| Formula | Case | Method | Result |
|---|---|---|---|
| gaseous TeCl(NH2)⁻ | doublet, anion of: amidochlorotellurium | ωB97X-D3(BJ) | distance between the tellurium and chlorine atoms 2.796 Å; distance between the tellurium and nitrogen atoms 2.086 Å; Cl–Te–N angle 160 degrees |
| gaseous TeCl(SMe)⁻ | doublet, anion of: chloro(methanethiolato)tellurium | ωB97X-D3(BJ) | distance between the tellurium and chlorine atoms 2.726 Å; distance between the tellurium and sulfur atoms 2.436 Å; Cl–Te–S angle 156 degrees |
| gaseous TeCl(OMe) | - | PBE0-D3(BJ) | central-atom-to-ligand Te-Cl distance 2.336 Å; central-atom-to-ligand Te-O distance 1.933 Å; q_IAO of the central Te 0.72 e; QTAIM atomic charge q(Te) at the central atom 1.01 e |